First-principles data

interstitial Zn near the interface in model 2 of a-SiO<sub>2</sub> on a-InGaZnO<sub>4</sub>, 6.6 Å into the amorphous InGaZnO4 from interface 2, bonded to 4 O at charge +2
functional: HSE06
remark: one site in one model; shallow levels aren't counted; includes a wider rearrangement of the stack; the defect moves or rebonds away from this site
only stable charge state within the gap of amorphous InGaZnO<sub>4</sub>: 2 e